Simulation summary

Q: What does PBEsol give for Pt2CuSi (Fmmm)?
A: The E_f is -0.5 eV per atom.

Q: What does M06-SX give for hafnium oxide (HfO2) (Pa-3)?
A: The computed E_gap is 6.1 eV.
When HfO2 (phase not stated) is measured, the band gap is 5.9 eV.